Calculated properties

Formula  Symmetry  System  Theory  Result
Hf18Co5Sn3Si  Pm, monoclinic  -  GGA-PBE  total magnetic moment per atom 0.0 Bohr magnetons per atom
Cu2ClBr  P3m1  -  GFN1-xTB (tight binding)  incompressibility 55 GPa
ordered Zr0.5Hf0.5Si2  F222, orthorhombic  -  GGA-PBE  atomic volume 16 Å^3/atom
hexagonal YAlO3  P63/mmc  -2.4% uniaxial strain along [1-100], other dimensions held  r²SCAN  me* 0.42 m₀